Simulation summary

[PET-OMat-S+D3(BJ) (machine-learned potential)] Sb6Se4Te5 in C2/m, monoclinic, Br_Se (3-fold site), 1 out of 12: substitution energy = -0.51 eV
[r²SCAN] SnZnCu2S4 in Pmn21, orthorhombic, O_S (site 3 of 3), 1 out of 16: substitution energy = -0.49 eV
[HSE06] Ga8PAs7 in I-42m, tetragonal, Pb_Ga (next to 3 As and 1 P), 1 out of 16 (remark: doubtful): substitution energy = 2.23 eV
[LDA] ZrGeO4 in C2/c, monoclinic, Si_Ge, 1 out of 4 (remark: doubtful: it includes the strain energy of another functional's geometry): substitution energy = -3.44 eV
[MACE-MPA-0 (machine-learned potential)] NbNiP2 in P63/mmc, hexagonal, Ta_Nb, 1 out of 8: substitution energy = 0.32 eV
[r²SCAN] ZrNbAlC in P63mc, Mo substituting for Nb, 1 in 8: substitution energy = 0.88 eV
[PBEsol] TiZr3S8, P_S (next to 1 Ti and 2 Zr) in a sheet, 1 out of 24 (remark: doubtful): substitution energy = 2.49 eV
[LDA] Cr4Nb4CN3 in Amm2, orthorhombic, O_N (site 2 of 2), 1 out of 6 (remark: doubtful: it includes the strain energy of another functional's geometry): substitution energy = -1.51 eV
[N12] černýite (SnCdCu2S4), Co_Cu, 1 out of 8 (remark: doubtful: it includes the strain energy of another functional's geometry): substitution energy = 1.01 eV
[PET-OMat-S (machine-learned potential)] Mo7Nb in P4/mmm, tetragonal, W_Mo (site 1 of 4), 1 out of 28: substitution energy = -0.05 eV
[PBEsol] Cs3PtH5 in P4/mbm, Ag substituting for Pt, 1 in 4: substitution energy = 2.80 eV
[PET-OMAD-S (machine-learned potential)] Cd4STe3 in Pmm2, orthorhombic, Br_S, 1 out of 4: substitution energy = 0.01 eV